First-principles data

formula & space group & system & experiment & theory & ionization energy [eV] \\
\hline
orthorhombic AlBN$_2$(010) surface & Pmc2$_1$, #26 & 10.1 Å thick film & - & DFT-HSE06 & 6.03 \\
monoclinic yttrium orthotantalate(100) surface & P2$_1$, #4 & 5.1 Å thick film & - & HSE06@PBE & 7.92 \\
orthorhombic In$_3$P$_2$As(100) surface & Imm2, #44 & 8.4 Å thick film & - & DFT-PBE & 5.00 \\
rock-salt barium sulphide(110) surface & Fm-3m, #225 & 6.7 Å thick film & BaS (cubic, Fm-3m): ionisation energy = 4.9 eV (298 K, photoelectric threshold) & revPBE+D3 & 2.71 \\